Formula, System, Functional, Remark, Result
CHCHCHCHCHCH* → CHCHCHCHCHC* + H* on Rh(111), -, r²SCAN+rVV10//rev-vdW-DF2, not checked against measurements; the slab's lower magnetic state isn't used, ΔrE for separately adsorbed species -0.30 eV
"model SiOCH: methylated a-SiO2, 2.8 Si-CH3 nm⁻², 1.4 OH nm⁻²", "reaction O-H* + Hf(NMe2)4 → O-Hf(NMe2)3* + HNMe2 (Hf(NMe2)4 = tetrakis(dimethylamido)hafnium) at a full inhibitor layer of acetic acid (bound by AcOH + OH* → C2H3O2* + H2O; 0.7 per nm²), 1.45 nm² surface unit cell", ωB97M-V//r²SCAN+rVV10, not checked against measurements; one patch of a glass that a learned potential made; the slab may have a lower form, ΔE_rxn (separated reactants → adsorbed products) -1.71 eV; ΔE_rxn (separated reactants → separated products) -0.89 eV
dissociation of adsorbed SiClOH into adsorbed OH and SiCl on the Si-terminated (112) surface of tetragonal MoSi2, -, RPBE//rev-vdW-DF2, not checked against measurements; the surface itself rearranges, ΔrE for separately adsorbed species -0.25 eV
non-crystalline Si3N4 with 4.3 surface NH2 and 4.3 surface NH per square nanometer, "reaction N-H* + MoO2Cl2 → N-MoO2Cl* + HCl at a full inhibitor layer of 2,2,6,6-tetramethyl-3,5-heptanedione (enol) (bound by Hthd + NH2* → C11H19O2* + NH3; 1.7 per nm²), 1.16 nm² surface unit cell", optB88-vdW//r²SCAN+rVV10, not checked against measurements; its edge-sharing tetrahedra may be unusually reactive; one patch of a glass that a learned potential made; the slab has a lower form, ΔE_rxn (separated reactants → separated products) 1.03 eV
the reaction MoO(CH2CHCH2)* → MoO* + CH2CHCH2* on Mo(110), -, rev-vdW-DF2, this method puts whole depositions too far uphill, ΔrE for separately adsorbed species 0.42 eV
reaction RuCl2(CO)2* → RuCl2(CO)* + CO* on Ru/Si-terminated CsCl-type RuSi(110), -, rev-vdW-DF2, this method puts whole depositions too far uphill, ΔrE for separately adsorbed species 0.02 eV
reaction Ir(EtCp)(cod)* → Ir(EtCp)* + cod* on Ir(211), "cod: 1,5-cyclooctadiene", optB88-vdW//rev-vdW-DF2, this method puts whole depositions too far uphill, ΔrE for separately adsorbed species -1.65 eV
reaction Sc(Me-amd)* + H* → Sc* + HMe-amd* on Al/Sc-terminated Al3Sc(111), "HMe-amd: N,N'-dimethylacetamidine, Me-amd: N,N'-dimethylacetamidinate", optB88-vdW//rev-vdW-DF2, this method puts whole depositions too far uphill, ΔrE for separately adsorbed species 1.58 eV
Ru(10-15): CCHCHC* → 2 CHC*, -, optB88-vdW//rev-vdW-DF2, not checked against measurements, ΔrE for separately adsorbed species -0.54 eV
clean Cu(111) surface, "reaction Hf(NMe2)4 → Hf(NMe2)3* + NMe2* (Hf(NMe2)4 = tetrakis(dimethylamido)hafnium) at a full inhibitor layer of pyrrole (bound by pyrrole → C4H4N* + ½ H2; 4.0 per nm²), less one molecule per cell,, 1.48 nm² surface unit cell", r²SCAN+rVV10, "not checked against measurements; the inhibitors move aside, over an unknown barrier", ΔE_rxn (separated reactants → adsorbed products) -1.40 eV
clean W(110) surface, "reaction [C2H5O]* + HfCl4 → Cl* + [C2H5O]HfCl3 at a full inhibitor layer of ethanol (bound by EtOH → C2H5O* + ½ H2; 6.7 per nm²), less one molecule per cell,, 1.48 nm² surface unit cell", rev-vdW-DF2//r²SCAN+rVV10, not checked against measurements; the reference layer relaxed to a lower form; the separated products may be too high, ΔE_rxn (separated reactants → separated products) -0.42 eV
H-terminated Si(001)-(2×1) except at the reaction site, "reaction SiH3* + H* → SiH2* + H2(g) (elimination from an adsorbed fragment; the group's H leaves with the other site's H) at the two atoms of one dimer (Si-SiH3 and Si-H), surface cell area 2.36 nm²", rev-vdW-DF2//r²SCAN+rVV10, not checked against measurements; the path's product lies well above the lowest, "reaction energy ΔE before by-product desorption, products adsorbed 2.61 eV"
a-Al2O3 with a surface OH coverage of 7.2 per nm², "reaction Ru(PhEt)(Et-chd) → Ru(PhEt)* + Et-chd (Ru(PhEt)(Et-chd) = (1-ethyl-1,4-cyclohexadiene)(ethylbenzene)ruthenium), 1.11 nm² surface unit cell", rev-vdW-DF2//r²SCAN+rVV10, not checked against measurements; one patch of a glass that a learned potential made; the slab has a lower form, ΔE_rxn (separated reactants → separated products) 1.84 eV
amorphous HfO2 with 6.7 OH per nm², "reaction HfCl4 → HfCl3* + Cl* at a full inhibitor layer of benzenethiol (bound by PhSH + OH* → C6H5S* + H2O; 4.2 per nm²), less one molecule per cell,, 1.19 nm² cell", HSE06-D3(BJ)//r²SCAN+rVV10, not checked against measurements; one patch of a glass that a learned potential made, ΔE_rxn (separated reactants → adsorbed products) -0.78 eV
"hydroxylated (001) surface of anatase TiO2, bearing 4.7 terminal OH groups per square nanometre", "reaction O-H* + Hf(NMe2)4 → O-Hf(NMe2)3* + HNMe2 (first ligand exchange), surface cell area 1.28 nm²", r²SCAN+rVV10, "not checked against measurements; charge probably enters the slab's conduction band, so it's sensitive to the k-mesh and method", "reaction energy from separated reactants to separated products, best site found -1.86 eV"
reaction CH3NC(CH3)NCH2* + O* → CH3NC(CH3)NCH* + OH* on the Co(0001) surface, -, rev-vdW-DF2, not checked against measurements, ΔrE for separately adsorbed species 0.07 eV
CH3CH2CH2* dissociation to CH3CHCH2* and H* on NiSi(010) with mixed Ni/Si termination (indexed with b < a < c), -, optB88-vdW//rev-vdW-DF2, not checked against measurements, ΔrE for separately adsorbed species -0.41 eV
reaction Al(EtCp)* → Al* + (EtCp)* on Al-terminated RuAl(100), -, rev-vdW-DF2, this method puts whole depositions too far uphill, ΔrE for separately adsorbed species -0.33 eV
reaction Mo((CH3)3CN)2(N(CH3)2)* → Mo((CH3)3CN)(N(CH3)2)* + (CH3)3CN* on Mo/N-terminated β-Mo2N(001), -, optB88-vdW//rev-vdW-DF2, this method puts whole depositions too far uphill; the program warned about an electronic state, ΔrE for separately adsorbed species 0.01 eV
"TiN(111) covered by a complete O layer continuing the N sublattice, with H on one third of the O atoms", "reaction O-H* + Ru(EtCp)2 → O-Ru(EtCp)* + EtCpH (Ru(EtCp)2 = bis(ethylcyclopentadienyl)ruthenium), 0.93 nm² surface unit cell", r²SCAN+rVV10, not checked against measurements, ΔE_rxn (separated reactants → adsorbed products) 0.57 eV; ΔE_rxn (separated reactants → separated products) 0.97 eV; energy required to desorb the gaseous product 0.40 eV
CH3* dissociation to CH2* and H* on C54-phase TiSi2(131) with mixed Si/Ti termination (indexed with a < b < c), -, optB88-vdW//rev-vdW-DF2, not checked against measurements, ΔrE for separately adsorbed species 0.06 eV
Cu2O(100) with 5.6 bridging OH per nm² (a model of copper's native oxide), "reaction O-H* + Mo(NtBu)2(NMe2)2 → O-Mo(NtBu)2(NMe2)* + HNMe2 (Mo(NtBu)2(NMe2)2 = bis(tert-butylimido)bis(dimethylamido)molybdenum), 1.43 nm² cell", rev-vdW-DF2//r²SCAN+rVV10, not checked against measurements, ΔE_rxn (separated reactants → adsorbed products) -1.60 eV; ΔE_rxn (separated reactants → separated products) -1.22 eV; energy required to desorb the gaseous product 0.38 eV
CH3N(CH3)CHCH2(ads) → CH3N(CH3)CCH2(ads) + H(ads) on NiAl(110) with mixed Al/Ni termination, -, r²SCAN+rVV10//rev-vdW-DF2, not checked against measurements, ΔrE for separately adsorbed species -0.05 eV
bond scission of adsorbed Nb(CH3)3Cl2 that gives Nb(CH3)2Cl2* and CH3* on the Si-terminated (10-12) surface of NbSi2, -, rev-vdW-DF2, this method puts whole depositions too far uphill; the surface itself rearranges, ΔrE for separately adsorbed species -1.55 eV
Al(CH3)2* + TiI4* -> Al(CH3)2I* + TiI3* on Al-terminated Al3Ti (110), -, r²SCAN+rVV10//rev-vdW-DF2, this method puts whole depositions too far uphill; may include the slab's own magnetism; an adsorbate has partly split, ΔrE for separately adsorbed species 0.05 eV